Computed values

Formula, Space group, Case, Method, Average Poisson strain [%]
W3MoCrN5, P3m1, +0.5% uniaxial strain along [0001], GGA-PBEsol, -0.127
Al2YLaO6, "I-42m, #121", [001] axis strained uniaxially by -1.5%, GGA-PBEsol, 0.482